Computed values

Formula, System, Theory, Remark, Length of the newly formed O-Sn bond in the product [Å], Length of the newly formed H-O bond in the product [Å]
clean rutile SnO2(110) surface, "ligand transfer O* + Htfac → O-H* + tfac* (tfac = trifluoroacetylacetonate), which hands tfac to a top Sn atom (originally bonded to 5 O), 1.29 nm^2 surface supercell", r²SCAN+rVV10, sensitive to the slab's thickness, 2.09, 0.97